Calculated properties

DFT-HSE06 gives ordered Ga₁.₅Al₁.₅N₂As in P3m1 an electronic density of states near the Fermi level (within about 0.4 eV) of 0.070 states/eV per atom.
DFT-r2SCAN predicts that RhMn₃La₂P₄ in P4̄m2 has an electronic density of states near the Fermi level (within about 0.4 eV) of 0.752 states/eV per atom.
r2SCAN+D3(BJ) gives a neutral Mo vacancy (site 2 of 2) in Mo2V2S7Se in P3m1 (36-atom cell, from the pure elements) a defect formation enthalpy ΔHf of 6.61 eV.
DFT-PBEsol predicts that vanadium at the Hf position in CuZr₂Hf in P4/mmm (1 in every 8 substituted) has a substitution energy of 0.94 eV.
DFT (LDA) gives GaInAlTe₃ in C2/m a formation energy of -0.28 eV per atom.
HSE12 predicts that ZnNiBe₆ in R3̄m has an electronic density of states near the Fermi level (within about 0.2 eV) of 0.148 states/eV per atom.
MACE-MPA-0 (machine-learned potential) gives ordered Rb₁.₅K₀.₅SnI₆ in P1 a Hill-averaged shear modulus GH of 2.29 GPa, an E_Hill of 6.30 GPa, a maximum zone-centre vibrational frequency of the computational cell of 144.4 1/cm, an alloy formation enthalpy from the P21/c parent compounds K₂SnI₆ and Rb₂SnI₆ of 0.645 meV per atom, an isotropic Poisson ratio (VRH) of 0.376 and a polycrystalline P-wave velocity of 1.669 km s⁻¹.
DFT (LDA) gives a NiRh₂Cs₂S₄(110) slab in Fmmm (film thickness 10.1 Å) a magnetic moment per atom of 0.00 μ_B/atom.